Formula & Case & Functional & Remark & Log10 of an upper bound on the rate constant in s⁻¹ (300 °C, in 100 Pa of N2) \\
\hline
gas-phase reaction Nb(N(CH3)2)5 → Nb(N(CH3)2)4 + N(CH3)2 & - & a collision-limit estimate on PBE0-D3(BJ) with Lindemann falloff & not checked against measurements & 2.5 \\
gas-phase reaction Al(CH3)2Cp → Al(CH3)Cp + CH3 & - & a collision-limit estimate on PBE0-D3(BJ) with Lindemann falloff & not checked against measurements & -10.1 \\
the gas-phase reaction Mo(C6H6)(CO)3 → Mo(CO)3 + C6H6 & - & a collision-limit estimate on ωB97M(2)//PBE0-D3(BJ) with Lindemann falloff & not checked against measurements & -8.0 \\
gas-phase reaction OCHCHCO → OCCHCO + H & - & a collision-limit estimate on r2SCAN-D4//PBE0-D3(BJ) with Lindemann falloff & not checked against measurements & -14.9 \\
gas-phase reaction AlH2(Me-amd) → AlH(Me-amd) + H & Me-amd: N,N'-dimethylacetamidinate & a collision-limit estimate on CCSD(T)//PBE0-D3(BJ) with Lindemann falloff & not checked against measurements & -16.3 \\
gas-phase reaction SiBr3I → SiBr3 + I & - & a collision-limit estimate on ωB97M-V//PBE0-D3(BJ) with Lindemann falloff & not checked against measurements & -9.9 \\
gas-phase reaction Al(N(CH3)2)2(acac) → Al(N(CH3)2)2 + acac & acac: acetylacetonate & a collision-limit estimate on r2SCAN-D4//PBE0-D3(BJ) with Lindemann falloff & not checked against measurements & -28.5 \\
the gas-phase reaction Al(N(CH3)2)2(Me-amd) → Al(CH3NCH2)(N(CH3)2)(Me-amd) + H & Me-amd: N,N'-dimethylacetamidinate & a collision-limit estimate on ωB97M-V//PBE0-D3(BJ) with Lindemann falloff & not checked against measurements & -16.0 \\
gas-phase reaction CH2CCHC(CH2)OH → CH2C(OH)CHCCH + H & - & a collision-limit estimate on CCSD(T)//PBE0-D3(BJ) with Lindemann falloff & not checked against measurements & -14.8 \\
the gas-phase reaction CH2CHCHO → CH2CHCO + H & - & a collision-limit estimate on CCSD(T)//PBE0-D3(BJ) with Lindemann falloff & not checked against measurements & -17.6 \\
the gas-phase reaction Rh(CH2CHCHCH2)Cp → Rh(CH2CHCHCH)Cp + H & - & a collision-limit estimate on PBE0-D3(BJ) with Lindemann falloff & not checked against measurements & -18.4 \\
gas-phase reaction AlH(N(CH3)2)2 → AlH(N(CH3)2) + N(CH3)2 & - & a collision-limit estimate on r2SCAN-D4//PBE0-D3(BJ) with Lindemann falloff & not checked against measurements & -12.1 \\
the gas-phase reaction MoOI2 → MoI2 + O & - & a collision-limit estimate on r2SCAN-D4//PBE0-D3(BJ) with Lindemann falloff & not checked against measurements & -44.5 \\
gas-phase reaction BH2Br → BH2 + Br & - & a collision-limit estimate on PBE0-D3(BJ) with Lindemann falloff & not checked against measurements & -28.2 \\
gas-phase reaction SiI2(CH3)2 → SiI(CH3)2 + I & - & a collision-limit estimate on ωB97M-V//PBE0-D3(BJ) with Lindemann falloff & not checked against measurements & -11.4 \\
gas-phase reaction TaCp(CO)4 → TaCp(CO)3 + CO & - & a collision-limit estimate on PBE0-D3(BJ) with Lindemann falloff & not checked against measurements; a ground state's spin is unsure; the products need a change of spin & -1.2 \\
gas-phase reaction WOI3 → WOI2 + I & - & a collision-limit estimate on ωB97M(2)//PBE0-D3(BJ) with Lindemann falloff & not checked against measurements & -7.6 \\
gas-phase reaction Al(CH2CHCH2)I2 → AlI2 + CH2CHCH2 & - & a collision-limit estimate on ωB97M(2)//PBE0-D3(BJ) with Lindemann falloff & not checked against measurements & -5.9 \\
gas-phase reaction Ti(N(CH3)2)3Cp → Ti(N(CH3)2)3 + Cp & - & a collision-limit estimate on ωB97M-V//PBE0-D3(BJ) with Lindemann falloff & not checked against measurements; unsure, as CCSD(T) disagrees & -8.6 \\
gas-phase reaction Al(N(CH3)2)2Br → Al(N(CH3)2)(CH3N)Br + CH3 & - & a collision-limit estimate on PBE0-D3(BJ) with Lindemann falloff & not checked against measurements & -12.3 \\
the gas-phase reaction Al(N(CH3)2)2Br → Al(N(CH3)2)Br + N(CH3)2 & - & a collision-limit estimate on r2SCAN-D4//PBE0-D3(BJ) with Lindemann falloff & not checked against measurements & -11.4 \\
gas-phase reaction Al(acac)I2 → Al(acac)I + I & acac: acetylacetonate & a collision-limit estimate on CCSD(T)//PBE0-D3(BJ) with Lindemann falloff & not checked against measurements & -16.1 \\
gas-phase reaction SiI3CH2CHCH2 → CH2CHCH2 + SiI3 & - & a collision-limit estimate on PBE0-D3(BJ) with Lindemann falloff & not checked against measurements & -5.4 \\
gas-phase reaction CH3CH(CH3)NCHCH3 → CH3CHCH3 + CH3CHN & - & a collision-limit estimate on PBE0-D3(BJ) with Lindemann falloff & not checked against measurements & -6.8 \\